{"compound": "freestanding HfO2 membrane with (001) faces and 2 cation layers, derived from the tetragonal P42/nmc polymorph", "system": "indexed on a 3.6 × 3.6 × 5.2 Å cell, with 2 H2O taken up on each face per 25 Å² cell", "method": "LDA on r2SCAN+rVV10 geometries", "remark": "not checked against measurements; the film left that phase as it relaxed, and what it became depends on the search; sensitive to the arrangement of H", "magnitude of the vacuum-level step across the film [eV]": 0.01}
{"compound": "substrate-free Hf0.5Zr0.5O2 film 8 cation layers thick, cut parallel to the (001) plane of the monoclinic P21/c crystal", "system": "Hf and Zr in alternate planes, with 2 H2O taken up on each face per 27 Å² cell", "method": "HSE06 on r2SCAN+rVV10 geometries", "remark": "not checked against measurements; sensitive to the arrangement of H", "magnitude of the vacuum-level step across the film [eV]": 0.31, "IP − IP_bare (each from the bulk valence band edge and averaged over both faces) [eV]": -1.35}
{"compound": "a free-standing (100) film of 6 cation layers cut from θ (C2/m) Al2O3", "system": "indexed on a 11.8 × 2.9 × 5.6 Å cell, 2×1 cell, with 2 HF taken up on each face per 33 Å² cell", "method": "PBEsol on r2SCAN+rVV10 geometries", "remark": "not checked against measurements; sensitive to the arrangement of H", "magnitude of the vacuum-level step across the film [eV]": 0.00}
{"compound": "slab model of the orthorhombic Pca21 ZrO2 (010) surface (free-standing, 6 cation layers)", "system": "polar axis c, with 1 H2O taken up on each face per 27 Å² cell", "method": "HSE06 on r2SCAN+rVV10 geometries", "remark": "not checked against measurements; sensitive to the arrangement of H", "magnitude of the vacuum-level step across the film [eV]": 0.00, "IP − IP_bare (each from the bulk valence band edge and averaged over both faces) [eV]": -0.70}